Crystal, Space group, Functional, Magnetic moment per atom [Bohr magnetons per atom]
C₈H₃Cl₂CuNO₄, "P2₁/c, no. 14", r2SCAN+rVV10, 0.00
C12H17MnN3, P-1, r2SCAN+rVV10, 0.00
Np₃PN₆, "Cmc2₁, no. 36", r²SCAN, 0.80
ScCoZn₂, "Cmcm, no. 63", r²SCAN, 0.00
HgCrNpO₆, "C2/c, no. 15", r²SCAN, 0.33
V₂MoZn, "P4/mmm, no. 123", r²SCAN, 0.00
Gd₂Co₁₂P₇, "P6̄, no. 174", r²SCAN, 1.10
Hf4Mn3Co, P2/m, r²SCAN, 0.00